Calculated properties

A silver-for-germanium substitution (AgGe) in tetragonal germanium(IV) oxide (net spin 2 μB at charge -1 and 1 μB at charge -2) was studied in HISS (remark: this method missed its lab check), where its (−/2−) level relative to the valence band maximum equals 3.46 eV and its (−/2−) level's depth below the conduction band minimum equals 1.57 eV. Within hybrid DFT (HSE06), indium at a substitutional site paired with sulfur at a substitutional site (InGe–SGe) in Ge (germanium) (in its lowest form at each charge) is found to have a (+/0) level relative to the valence band maximum of 0.50 eV, a pressure coefficient of ε(+1/0) − EV of 18 meV/GPa and a pressure dependence of the (+1/0) level depth below EC, d(EC − ET)/dP of 33 meV/GPa. Within HSEsol, a lithium-for-gallium substitution paired with an interstitial hydrogen atom (Li_Ga–H_i) in GaN (gallium mononitride) (in its lowest form at each charge) (remark: not checked against measurements) is found to have a (+/0) level relative to the valence band maximum of 0.06 eV, a pressure coefficient of ε(+1/0) − EV of -7 meV/GPa and a pressure dependence of the (+1/0) level depth below EC, d(EC − ET)/dP of 44 meV/GPa. Within hybrid DFT (HSE06), an iron-for-hafnium substitution (FeHf) in o-hafnium(IV) oxide [Pca21, no. 29] (remark: less sure for a partly filled d or f shell; the host's gap may be too narrow; this method missed its lab check) is found to have a (0/−) level relative to the valence band maximum of 0.83 eV, a (0/−) level's depth below the conduction band minimum of 5.27 eV, a (−/2−) level relative to the valence band maximum of 3.44 eV and a (−/2−) level's depth below the conduction band minimum of 2.65 eV. A chlorine-for-tellurium substitution paired with a vacancy on the cadmium sublattice (ClTe–VCd) in CdTe (cadmium(II) telluride) (in its lowest form at each charge) was studied in hybrid DFT (HSE06) (remark: not checked against measurements), where its (+/−) level relative to the valence band maximum equals 0.33 eV, its pressure coefficient of ε(+1/-1) − EV equals -79 meV/GPa and its pressure dependence of the (+1/-1) level depth below EC, d(EC − ET)/dP equals 165 meV/GPa. Ir on Zn's site in Zn2SnO4 [P4122] (on the 4a site with 6 O neighbours at a mean 2.13 Å) was studied in DD-RSH-CAM (remark: spin-orbit coupling matters here, and is left out; less sure for a partly filled d or f shell; the host's gap may be too wide), where its (3+/2+) level relative to the valence band maximum equals 1.16 eV, its (3+/2+) level's depth below the conduction band minimum equals 3.62 eV, its (2+/+) level relative to the valence band maximum equals 2.36 eV and its (2+/+) level's depth below the conduction band minimum equals 2.41 eV. Within hybrid DFT (HSE06), a rhodium-for-carbon substitution (RhC) in Si2CN4 (silicon carbodiimide nitride) [Aea2, no. 41] (remark: less sure for a partly filled d or f shell; the carriers may be the host's own; a charge may not be stable; the host's gap may be too narrow) is found to have a (2−/3−) level relative to the valence band maximum of 4.73 eV and a (2−/3−) level's depth below the conduction band minimum of 1.05 eV. A gold-for-silicon substitution (AuSi) in 3C-carborundum (in its lowest form at each charge) was studied in DFT (r2SCAN) (remark: the spin is unsure; not checked against measurements), where its (+/0) level relative to the valence band maximum equals 0.34 eV, its pressure coefficient of ε(+1/0) − EV equals 4 meV/GPa and its pressure dependence of the (+1/0) level depth below EC, d(EC − ET)/dP equals -7 meV/GPa.